Calculated properties

| formula | space group | case | method | mean lattice thermal conductivity at 300 K by the Boltzmann equation in PBEsol [W/(m K)] |
|---|---|---|---|---|
| BaBe2N2 | I4/mcm | temperature: 300 | Boltzmann equation in PBEsol | 11.67 |